First-principles data

A neutral tellurium-on-molybdenum antisite (TeMo) (site 2 of 3) in TaMo<sub>3</sub>Se<sub>7</sub>Te (#156) (simulation box of 36 atoms) was studied in r²SCAN+SOC, where its density of states within about 0.4 eV of the Fermi level equals 0.289 states/eV per atom.